| formula | method | volume [Å³/atom] |
|---|---|---|
| rock salt CHf | PBE | 12.6 |